| Formula | Symmetry | Case | Method | Result |
|---|---|---|---|---|
| Fe2Ir | C2/m | (001) surface, 5.8 Å film | HSE | calculated energy band gap 0.00 eV |
| 6R-TaSe2 | No. 160 | rhenium atom occupying a tantalum lattice site (ReTa) (site 2 of 2), site fraction 1/8 | HSE | density of states within about 0.4 eV of the Fermi energy 0.281 states/eV per atom |
| MgCuSb | No. 186 | (10-10) facet, 7.5 Å slab | GGA-PBEsol | workfunction 4.28 eV |
| ZnAlGaSeTe3 | P1 | - | vdW-DF2 | hole conductivity effective mass (directional harmonic mean) 0.279 mₑ |